## gas-phase electron-impact dissociative ionization e + IrCl₂Br₂ → IrClBr₂⁺ + Cl + 2e
CCSD(T)//ωB97X-D3(BJ) results
remark: not checked against measurements; a ground state's spin is unsure
reaction threshold energy from thermochemistry at 0 K: 11.47 eV

## gas-phase dissociative ionization e⁻ + Zr(MeCp)2Me(OMe) → Zr(MeCp)2Me + OCH3⁺ (rearranged) + 2 e⁻
r2SCAN-D4//ωB97X-D3(BJ) results
remark: not checked against measurements
reaction threshold energy from thermochemistry at 0 K: 11.62 eV

## the gas-phase dissociative ionization e⁻ + IrCp(CO)(SMe2) → Ir(CO)(SMe2) + Cp⁺ + 2 e⁻
ωB97M-V//ωB97X-D3(BJ) results
remark: not checked against measurements
reaction threshold energy from thermochemistry at 0 K: 11.83 eV

## gas-phase NH$_2$⁺ formation via e⁻ + SiF(NH$_2$)$_2$ → SiF(NH$_2$) + NH$_2$⁺ + 2e⁻
CCSD(T)//ωB97X-D3(BJ) results
remark: not checked against measurements
reaction threshold energy from thermochemistry at 0 K: 13.59 eV

## dissociative electron attachment to gas-phase ScFCl₂ yielding ScCl₂⁻ + F
B2GP-PLYP-D3(BJ)//ωB97X-D3(BJ) results
remark: not checked against measurements
reaction threshold energy from thermochemistry at 0 K: 5.25 eV

## electron attachment to an isolated PH(OH) molecule with dissociation into neutral PH and the OH⁻ anion
CCSD(T)//ωB97X-D3(BJ) results
remark: not checked against measurements
reaction threshold energy from thermochemistry at 0 K: 1.96 eV

## gas-phase electron-impact dissociative ionization GaCl$_2$(NC$_4$H$_8$) + e⁻ → Cl⁺ + GaCl(NC$_4$H$_8$) + 2e⁻, ligand: pyrrolidino
ωB97M-V//ωB97X-D3(BJ) results
remark: not checked against measurements
reaction threshold energy from thermochemistry at 0 K: 17.35 eV

## the gas-phase dissociative electron attachment e⁻ + ZrCl4(PMe3) → ZrCl4⁻ + PMe3
ωB97M-V//ωB97X-D3(BJ) results
remark: not checked against measurements
reaction threshold energy from thermochemistry at 0 K: -0.67 eV

## TiCl⁺ + OH⁻ channel in the electron-impact ion-pair dissociation of gas-phase TiCl(OH)
ωB97M-V//ωB97X-D3(BJ) results
remark: not checked against measurements
reaction threshold energy from thermochemistry at 0 K: 10.44 eV

## the gas-phase dissociative ionization e⁻ + Cu(OH)(dmap) → Cu(dmap) + OH⁺ + 2 e⁻, dmap: 1-dimethylamino-2-propoxo
r2SCAN-D4//ωB97X-D3(BJ) results
remark: not checked against measurements
reaction threshold energy from thermochemistry at 0 K: 16.64 eV

## gas-phase dissociative electron attachment e⁻ + TeH(NMe2) → TeH⁻ + NMe2
PBE0-D3(BJ)//ωB97X-D3(BJ) results
remark: not checked against measurements
reaction threshold energy from thermochemistry at 0 K: -0.40 eV

## gas-phase electron-impact dissociative ionization HfHCl + e⁻ → H⁺ + HfCl + 2e⁻
r2SCAN-D4//ωB97X-D3(BJ) results
remark: not checked against measurements
reaction threshold energy from thermochemistry at 0 K: 16.62 eV

## F atom elimination from CF$_3$CHO upon gas-phase electron capture to leave the CF$_2$CHO⁻ anion, parent molecule: trifluoroacetaldehyde
PBE0-D3(BJ)//ωB97X-D3(BJ) results
remark: not checked against measurements
reaction threshold energy from thermochemistry at 0 K: 3.03 eV

## gas-phase DEA channel SnH(CH=CH2) + e⁻ → C$_2$H$_3$⁻ + SnH
r2SCAN-D4//ωB97X-D3(BJ) results
remark: not checked against measurements
reaction threshold energy from thermochemistry at 0 K: 2.06 eV

## gas-phase dissociative ionization e⁻ + InMe2(SiCl3) → InMe2⁺ + SiCl3 + 2 e⁻
r2SCAN-D4//ωB97X-D3(BJ) results
remark: not checked against measurements
reaction threshold energy from thermochemistry at 0 K: 8.46 eV

## dissociative electron attachment to gas-phase CF$_3$COOH yielding H⁻ and CF$_3$CO$_2$, parent molecule: trifluoroacetic acid
CCSD(T)//ωB97X-D3(BJ) results
remark: not checked against measurements
reaction threshold energy from thermochemistry at 0 K: 4.10 eV